First-principles data

Cd2SiS4 (I-42m) was studied in r2SCAN+rVV10, where its bulk modulus equals 39 GPa.
CaBi2O6 (P-31m) was studied in r2SCAN, where its formation energy equals -1.48 eV per atom.
The (100) surface of Re2O7 (P21/m) was studied in r2SCAN (remark: perhaps lowered by a distortion), where its surface energy equals 0.07 J/m².
Within r2SCAN+rVV10, Ac4GaN5 (Cmc21) is found to have a volume of 19.1 Å³ per atom.